Crystal  Symmetry  Method  Result
Cu5PdLa2  Cmcm, no. 63  DFT-r2SCAN  ΔH_f -0.27 eV atom⁻¹
Bi2AuBa4As2  C2/m, no. 12  r2SCAN+rVV10  ε_2^inter(0.5 eV) 0.15; ε_2^inter(0.75 eV) 1.2; ε_2^inter(1 eV) 3.1; ε_2^inter(1.25 eV) 5.9; ε_2^inter(1.5 eV) 9.5; ε_2^inter(2 eV) 11
IrMgSr3O6  R-3c, no. 167  DFT-HSE06  electron effective mass along the lightest direction 8.1 m_0; m_e* (heaviest direction) 8.6 m_0; electron effective mass for density of states calculations 5.9 m_0; effective conduction band density of states (300 K) 3.6e+20 cm^-3; hole effective mass 2.3 m_0; m_h* in the lightest direction 1.3 m_0
Ag2TlF6  P21/c, no. 14  DFT-r2SCAN  main component V_zz of the EFG tensor at Tl 18.0 ×10²¹ V/m²; EFG asymmetry parameter η at the Tl site 0.69; main component V_zz of the EFG tensor at Ag -9.26 ×10²¹ V/m²; EFG asymmetry parameter η at the Ag site 0.57
AcCeRb2S4  P2/m, no. 10  r2SCAN+rVV10  hull distance 7 meV per atom; E_coh per atom 4.92 eV atom⁻¹; density ρ 4.45 g/cm³; spin-orbit-corrected formation energy per atom -2.147 eV atom⁻¹
Ir2CuTe4  Fd-3m, no. 227  DFT-r2SCAN  average QTAIM atomic volume of Cu 18.0 Å³; average QTAIM atomic volume of Ir 19.9 Å³; average QTAIM atomic volume of Te 27.9 Å³
Ti2AuC  P63/mmc  DFT-r2SCAN  Fermi-level DOS including spin-orbit effects 0.81 per eV per atom
LaSc4Ag5  P4/mmm  DFT-r2SCAN  volume 21.2 Å³/atom
Zn3CuRh2  Cmmm, no. 65  DFT-r2SCAN  main component V_zz of the EFG tensor at Rh 1.42 ×10²¹ V/m²; EFG asymmetry parameter η at the Rh site 0.06; main component V_zz of the EFG tensor at Cu 4.47 ×10²¹ V/m²; EFG asymmetry parameter η at the Cu site 0.16; magnitude of C_Q(Cu) 23.8 MHz; highest-frequency Cu NQR line 11.9 MHz
AgSeO3  P-1, no. 2  DFT-HSE06  calculated smallest direct band-gap energy E_g,dir 2.02 eV
C6H4Cl2O2  P21/c  r2SCAN+rVV10  m_e* 3.90 m_0
Ca2Au3Ga4Ge  P-4m2  DFT-r2SCAN  n(Au 5d) per atom summed over filled states 9.6; gold 5d band centre (filled states only, Fermi level at zero) -5.29 eV; n(Ga 4s) per atom summed over filled states 1.3; gallium 4s band centre (filled states only, Fermi level at zero) -6.50 eV; n(Ga 4p) per atom summed over filled states 2.5; gallium 4p band centre (filled states only, Fermi level at zero) -3.36 eV
BeSrKCl5  C2/c, no. 15  r2SCAN+rVV10  electron effective mass for density of states calculations 0.47 m_0; effective conduction band density of states (300 K) 8.1e+18 cm^-3; CB1–CB2 separation 0.59 eV; hole effective mass 5.9 m_0; valence band DOS mass 5.8 m_0; valence-band effective DOS at 300 K 3.5e+20 cm^-3
AuMgP  P3m1, no. 156  DFT-r2SCAN  11 component of the elastic stiffness tensor in Voigt notation 118 GPa; 12 component of the elastic stiffness tensor in Voigt notation 75.5 GPa; 13 component of the elastic stiffness tensor in Voigt notation 29.1 GPa; 33 component of the elastic stiffness tensor in Voigt notation 170 GPa; 44 component of the elastic stiffness tensor in Voigt notation 7.2 GPa; 14 component of the elastic stiffness tensor in Voigt notation 1.1 GPa
Al2BaGeO6  C2/c, no. 15  DFT-r2SCAN  hull distance 54 meV per atom; E_coh per atom 5.88 eV atom⁻¹; density ρ 4.25 g/cm³
Al8CoFe2  C2/m, no. 12  DFT-r2SCAN  plasma frequency 2.31 eV; r.m.s. Fermi speed 2.99 ×10⁵ m/s; product of electrical resistivity ρ and carrier mean free path λ 31.2 ×10⁻¹⁶ Ω m²; minimum unscreened plasma frequency 1.57 eV; highest plasma frequency ω_p in any direction 2.92 eV; product of bulk resistivity and mean free path (ρ_0λ) along the optimal axis 21.6 ×10⁻¹⁶ Ω m²
Cu2EuKF8  I422, no. 97  DFT-r2SCAN  μ_0M_s 0.56 T
PtMg2Si  P63/mmc, no. 194  DFT-r2SCAN  plasma frequency 4.66 eV; r.m.s. Fermi speed 8.36 ×10⁵ m/s; product of electrical resistivity ρ and carrier mean free path λ 20.2 ×10⁻¹⁶ Ω m²; minimum unscreened plasma frequency 2.53 eV; highest plasma frequency ω_p in any direction 5.42 eV; product of bulk resistivity and mean free path (ρ_0λ) along the optimal axis 15.3 ×10⁻¹⁶ Ω m²
Nb3PoBr7  P3m1, no. 156  r2SCAN+rVV10  volume 28.0 Å³/atom
AlLa2Si3  Imm2, no. 44  DFT-r2SCAN  ΔH_f -0.72 eV atom⁻¹
YPbTlF6  P42nm, no. 102  DFT-r2SCAN  n(Tl 6s) per atom summed over filled states 1.9; occupied Tl 6s band center relative to the valence band maximum -1.88 eV; n(Tl 6p) per atom summed over filled states 0.4; occupied Tl 6p band center relative to the valence band maximum -3.02 eV; n(Pb 6s) per atom summed over filled states 1.9; occupied Pb 6s band center relative to the valence band maximum -4.69 eV
InSb2Se4Cl  C2/m, no. 12  r2SCAN+rVV10  magnitude of C_Q(Cl) 15.4 MHz; highest-frequency Cl NQR line 8.27 MHz
Ga3InPt4Ba2  P-4m2, no. 115  DFT-r2SCAN  n(In 5p) per atom summed over filled states 2.0; indium 5p band centre (filled states only, Fermi level at zero) -3.51 eV; n(Ga 4s) per atom summed over filled states 1.4; gallium 4s band centre (filled states only, Fermi level at zero) -6.46 eV; n(Ga 4p) per atom summed over filled states 2.2; gallium 4p band centre (filled states only, Fermi level at zero) -3.24 eV
CaScO4B  Pnma, no. 62  DFT-r2SCAN  compression modulus 122 GPa